Computed values

When CH3C on Al-terminated RuAl(100) is calculated with optB88-vdW//rev-vdW-DF2 (remark: the same calculation in rev-vdW-DF2 missed its lab check), the formation energy (reference species: CH4(g), H2(g)) is 2.68 eV.

When W on Ga's site in beta-Ga2O3 (C2/m) (octahedral Ga site, charge +3, no free-carrier scattering, 1e20 defects/cm³) is calculated with r²SCAN + T-matrix and Boltzmann transport (remark: this method missed its lab check on dopants that give free carriers; the change in the bonds probably reaches beyond the atoms calculated), the average phonon-defect relaxation rate 1/τ at 1.5 THz, mass mismatch only is 1.7 ns⁻¹, the average phonon-defect relaxation rate 1/τ at 2 THz, mass mismatch only is 9.6 ns⁻¹, the average phonon-defect relaxation rate 1/τ at 3 THz, mass mismatch only is 82 ns⁻¹, the average phonon-defect relaxation rate 1/τ at 4 THz, mass mismatch only is 53 ns⁻¹ and the average phonon-defect relaxation rate 1/τ at 6 THz, mass mismatch only is 26 ns⁻¹.

We ran PBEsol + defect scattering theory on off-center C on the Si site in Ru2Si (Pnma) (remark: not checked against measurements) and found that its orientationally averaged specific residual resistivity (dilute limit) is 20.0 μΩ cm per at.%.

When a freestanding (111)-oriented HfO2 thin film 8 cation layers thick, cut from the ferroelectric orthorhombic Pca2_1 phase (polar axis [001], no adsorbates) is calculated with r²SCAN+rVV10 (remark: not checked against measurements; the k-mesh can miss a band edge), the χ (bulk CBM, P⁺ surface) is 0.60 eV and the electron affinity χ of the negatively poled surface, referenced to the bulk conduction band minimum is 4.27 eV.

We ran RPBE on r²SCAN geometries on ruthenium vacancy hopping in RuTi (Pm-3m) (self-diffusion, chemical potentials bounded by the elemental phases or spontaneous vacancy formation, competing compounds not considered) (remark: the same calculation in r2SCAN missed its lab check; an upper bound; diffusion in real samples may be far faster) and found that its activation energy of diffusion with equilibrium vacancies, Ru-rich is 6.46 eV and its activation energy of diffusion with equilibrium vacancies, Ti-rich is 4.98 eV.

When gaseous CH3CHF (name: 1-fluoroethyl radical) is calculated with binary-encounter-Bethe (BEB) theory on Hartree-Fock orbitals with an ωB97M-V threshold (remark: not checked against measurements), the total electron-impact ionization cross section at 70 eV is 5.78 Å², the total electron-impact ionization cross section at 100 eV is 5.87 Å², the total electron-impact ionization cross section at 200 eV is 4.94 Å², the total electron-impact ionization cross section at 500 eV is 3.04 Å² and the total electron-impact ionization cross section at 1000 eV is 1.88 Å².

We ran DD-PBE0 on HSE06 geometries on V_{Mg} in magnesium oxide (MgO) (Fm-3m) (charge +2, spin 2, about D4h symmetry, nucleus: O with 6 Mg at 2.08 to 2.14 Å, 2.94 Å from the atom with the most spin, mean of 8 alike) (remark: HSE06, which gave the structure, may spread the hole too far) and found that its isotropic hyperfine parameter a for ¹⁷O is -0.62 MHz, its anisotropic ¹⁷O hyperfine coupling constant b (A∥ = a + 2b) is -1.16 MHz, its ¹⁷O NQCC is -0.68 MHz and its ∫(ρ↑ − ρ↓) dV over the atom's Voronoi cell is 0.024 electrons.

We ran ωB97X-D3(BJ) on the gas-phase addition pathway from RuO4 + H2 to RuO2(OH)2 and found that its 298 K reaction entropy at 1 bar is -90.8 J/(mol K) and its zero-point energy difference (products minus reactants) is 31.2 kJ/mol.

When interstitial H at the metastable form of the coincidence interface of IrAl(110) with O-terminated α-quartz SiO2(0001) (most stable site, one solute atom per 1.27 nm², matched at 10:6 surface cells, rotated by 0°, SiO2 strained by 1.4% and -0.6%) is calculated with r2SCAN (remark: an idealized interface, with no sites tried inside the SiO2; the partner has distorted; the clean interface may be only metastable; the host has moments that may be an artifact), the shortest H–Ir interatomic distance involving the solute is 1.57 Å, the Bader charge of the H solute is -0.05 e and the V_Voronoi of the H solute is 16.5 Å3.

When OH on the fully Si–H terminated Si(110) surface (adsorbed without dissociation, 0.80/nm²) is calculated with rev-vdW-DF2//r²SCAN+rVV10 (remark: not checked against measurements; a bond of the surface opens), the adsorption energy E_ads (negative = exothermic) is -2.34 eV.

We ran ωB97M-V//ωB97X-D3(BJ) on the product complex of the gas-phase reaction Al(CH3CH(CH3)O)(CH3)2 + SiF(OH)(OSiH3)2 → Al(OSiF(OSiH3)2)(CH3)2 + CH3CH(CH3)OH (singlet; second reactant: a molecular model of a silanol beside a fluoride; surface modeled: silica) (remark: not checked against measurements) and found that its enthalpy minus the summed enthalpies of the isolated reactants, all at 298 K is -148.2 kJ/mol.

When the reaction [C5H7O2]* + Mo(CO)6 → [C5H7O2]Mo(CO)5* + CO at a full inhibitor layer of acetylacetone (enol) (bound by Hacac + OH* → C5H7O2* + H2O; 3.6 per nm²) on a-Al2O3 with a surface OH coverage of 7.2 per nm² (1.11 nm² supercell, gas pressure 10 Pa) is calculated with transition-state theory on optB88-vdW//r²SCAN+rVV10 (remark: not checked against measurements; one patch of a glass that a learned potential made; the slab has a lower form; with estimated vibrations), the Arrhenius activation energy for reaction from the adsorbed state (250 °C) is 1.16 eV, the log10 of the rate constant from the adsorbed state in s⁻¹ at 250 °C is 1.7, the log10(k_rev/s⁻¹) at 250 °C is 9.9 and the log10 of the reaction probability at 250 °C is -9.4.

When an N atom (in C3H9NSi; bonded to 2 C and Si; accepting an H bond from O) of the adsorbed product of the step O-SiMe2(NMe2)* + H → O-SiMe(NMe2)* + CH4 (earlier: SiMe2(NMe2)2 binds at O-H and loses NMe2 as HNMe2) on α-cristobalite SiO2(101) slab with single (Q3) silanols at a coverage of 4.9 nm⁻² (coverage = 0.61/nm2) is calculated with r²SCAN+rVV10 (remark: the product may have lower forms), the length of the N–C bond is 1.47 Å, the length of the N–Si bond is 1.76 Å, the H···A distance as acceptor A in O–H···A is 1.65 Å and the height z (z = 0 at the top heavy atom of the adsorbate-free surface) is 1.7 Å.

When a vacancy of P in zinc-blende InP (F-43m) (net spin 1 μB at charge +2 and 0 μB at charge +1) is calculated with DD-r²SCAN (remark: one charge is never the lowest (negative U); such values missed their lab check), the reorganization energy in charge state +1, from the optimized geometry of charge state +2 is 0.65 eV.

When the gas-phase ion-pair formation e⁻ + LaEtCl2 → LaEtCl⁺ + Cl⁻ + e⁻ is calculated with B2GP-PLYP-D3(BJ)//ωB97X-D3(BJ) (remark: not checked against measurements), the 0 K thermochemical threshold energy is 7.15 eV.

We ran LDA on wurtzite-type AlN with magnesium substituted on 16.7% and tantalum on 8.33% of the cation sites (uniform switching path through layered-hexagonal, (0001) film, ε_biax = +1%, one quasirandom Al36Mg8Ta4N48 cell) (remark: not checked against measurements) and found that its polarization switching barrier is 211.1 meV per formula unit, its E_reversed − E_initial (dopants fixed in place) is 6.3 meV per formula unit and its ferroelectric polarization Ps along c, half of the total reversal 2P_s is 122.0 μC cm⁻².

When hydrogen ad-atom on a single freestanding sheet of 2H-phase MoSe2 is calculated with HSE06 (remark: the same atoms are lower as another defect; such values missed their lab check), the donor level (0/+1) above Ev is 0.91 eV, the donor level (0/+1) below Ec is 1.07 eV, the (+1/0) charge transition level relative to the vacuum level is -4.81 eV, the acceptor level (−1/0) above Ev is 1.76 eV, the acceptor level (−1/0) below Ec is 0.21 eV and the (0/-1) charge transition level relative to the vacuum level is -3.96 eV.

We ran rev-vdW-DF2 on Cu/NiSi(010) (single adatom, clean surface, Pnma setting with b shortest) (remark: the same calculation in r2SCAN+rVV10 missed its lab check on metal adatoms; the adatom is metastable, as it's lower once it enters or rearranges the surface; the thin slab distorts; the surface is metastable, as it has a lower form) and found that its energy of adsorption from the free atom (negative for stable adsorption) is -3.694 eV.

We ran PBE0-D3(BJ) on the gas-phase reaction LaMe3 → LaMe2 + Me (remark: not checked against measurements) and found that its bond dissociation enthalpy (BDE) at 298 K is 253.3 kJ/mol and its entropy of reaction, ΔS_rxn (T = 298 K, P = 1 bar) is 139 J/(mol K).

We ran LAK on r²SCAN geometries on an In atom (bonded to 5 O; 3.19 Å from the defect) at interstitial H (charge +1; as a hydroxyl; nearest metals Ga at 2.4 Å, Zn at 2.6 Å, Ga at 3.2 Å, In at 3.2 Å and Ga at 3.4 Å) in amorphous InGaZnO4 of low density (4.75 g/cm³) (remark: such values missed their lab check, which had only other elements; a learned potential made the glass; includes a lasting rearrangement of the glass) and found that its QCC C_Q for In-115 is 304 MHz.

We ran rev-vdW-DF2 on the reaction SiF* → F* + Si* on Si-terminated C54-TiSi2(111) precovered with 8.8 Si per nm² (1.36 nm² surface supercell) (remark: not checked against measurements) and found that its ΔrE for separately adsorbed species is 0.11 eV.

We ran r²SCAN+rVV10 on wurtzite AlN with 33.3% In on the cation sublattice (uniform switching path through layered-hexagonal, (0001) film, ε_biax = +1%, one quasirandom Al32In16N48 cell) and found that its mean anion displacement between the two polarization states, relative to the cations is 1.217 Å and its mean effective charge of an anion over its switching displacement is -3.00 e.

We ran ωB97X-D3(BJ) on gaseous NI2⁻ (triplet, in loosely held pieces, anion of: nitrogen diiodide) and found that its harm. freq. (mode 1/4, ascending) is 87 cm^-1, its harm. freq. (mode 2/4, ascending) is 98 cm^-1, its harm. freq. (mode 3/4, ascending) is 98 cm^-1 and its harm. freq. (mode 4/4, ascending) is 581 cm^-1.

When the fcc Ir(111) / Mo-terminated A15 Mo3Si(001) junction (listed from the bottom up, matched at 15:4 surface cells, strained by up to 1.1%, each crystal's close-packed rows turned from the last one's by 14°) is calculated with PBEsol+SOC + Landauer transport (remark: the same calculation in r2SCAN missed its lab check on sharp joins of pure metals; an idealized interface; may not be converged), the areal resistance is 1.43 fΩ m², the mean electron reflection probability for incidence from the lower Ir is 76.5 %, the averaged electron reflection probability from the overlying Mo3Si side is 45.9 % and the conductance per area from the Landauer formula is 0.4267 ×10¹⁵ S/m².